First-principles data

orthorhombic GaSm3O6 (Cmc21) / r2SCAN meta-GGA / κ_L along the highest-κ direction at 300 K (r2SCAN, BTE): 6.23 W/(m·K)
monoclinic SnTi3O8 (P2) / r2SCAN meta-GGA / bulk modulus: 183 GPa
rhombohedral InScS3 (R-3) / r²SCAN+rVV10 / shear elastic modulus: 32 GPa / elastic modulus: 86 GPa
tetragonal GaBe2CuTe4 (I-42m) / AMSET without the carriers' screening of phonons (r²SCAN's bands fitted to HSE06's, with spin-orbit coupling) / μ_p at 300 K from AMSET: 328 cm2/V·s / AMSET power factor S²σ at optimal hole doping at 300 K: 12.0 μW/(cm K²) / p-type Seebeck coefficient S (10¹⁹ cm⁻³, 300 K, AMSET): 203 uV/K / p-type zT_max at 300 K for an assumed κ_lat: 0.23 / AMSET-calculated p-type mobility at 300 K along the axis with the second-highest mobility: 364 cm2/V·s / 1/τ_POP (holes, pure crystal, 300 K): 13.0 per ps